First-principles data

1. clean m-HfO2(-111), surface Hf atom (bonded to 6 O, and to Br of the adsorbate; 1.3 Å below the adsorbate-free surface's top heavy atom; one of 4 alike) beside reacted SiBr4 (split into Br3Si (on Hf and O) and Br (on Hf)), adsorbed at a surface density of 0.76 × 10¹⁴ per cm²: r2SCAN ΔSCF on r2SCAN+rVV10 geometries (remark: its lab check passed, but had no case like this; its calibration, in a metal, may not carry over; other products may be lower; less sure for a transition metal in a compound) Hf 4f7/2 BE (vs. E_vac of the adsorbate-free surface, one-point calibration to experiment) 21.58 eV